Calculated properties

When Mg2Sc6N in Fm-3m is calculated with HSE, the bulk modulus is 65 GPa.
We ran GGA-PBEsol on CuSbSnTe in R3m and found that its bulk modulus is 51 GPa.
When MgZn3Sn4As8 in P1 is calculated with PET-OMat-S (machine-learned potential), the bulk modulus is 49 GPa.
We ran MACE-MPA-0 (machine-learned potential) on Ag5Pt in Pmmm and found that its bulk modulus is 100 GPa.
We ran GGA-PBEsol on CoIr8Ru in P4/m and found that its bulk modulus is 373 GPa.
When AgEuPd2Pt2 in Imm2 is calculated with SevenNet-0 (machine-learned potential), the bulk modulus is 131 GPa.
When HfLu2MgO6 in R-3 is calculated with HSEsol, the bulk modulus is 121 GPa.
We ran PET-OMAD-S (machine-learned potential) on Mg6Si2N in Fm-3m and found that its bulk modulus is 62 GPa.